| formula | case | method | remark | result |
|---|---|---|---|---|
| an O vacancy holding one H in amorphous InGaZnO4 of low density (5.24 g/cm³) | mean over 3 sites with 2 In + 2 Zn around the site, Fermi level at the conduction band minimum, against ½O2 and ½H2 | DFT-HSE06 | a learned potential made the glass; not checked against measurements | formation energy at charge +1 3.32 eV |
| reaction Co(Cp)* + H* → Co* + CpH* on Si-terminated CoSi2(111) | - | RPBE//rev-vdW-DF2 | this method puts whole depositions too far uphill | reaction energy with each species adsorbed separately 1.22 eV |
| H2 adsorbed on fluorinated α-Al2O3(0001), with 15.3 bridging F per nm² | coverage 0.73 per nm², intact | HSE06-D3//r2SCAN+rVV10 | not checked against measurements | adsorption energy, negative when adsorption is favourable -0.06 eV |
| bare C54-phase TiSi₂(001) | C atom (in C4F3; bonded to F and C, and to Si of the surface) of reacted hexafluorobutadiene (split into C4F3 (on Si and Ti) and 3 × F (on Ti)), coverage 0.64 per nm² | RPBE ΔSCF on r2SCAN+rVV10 geometries | not checked against measurements; the thin slab distorts; the surface is metastable, as it has a lower form; other products may be lower | C 1s XPS chemical shift vs. C bonded to 2 F and C in C₄F₆ vapor with the adsorbate-free substrate's work function added -6.99 eV |